First-principles data

compound	symmetry	method	calculated minimum direct band gap [eV]
RbNaS	P4/nmm	sX-LDA	2.794
I<sub>6</sub>Mg<sub>2</sub>Sr	C2/m	rev-vdW-DF2	3.215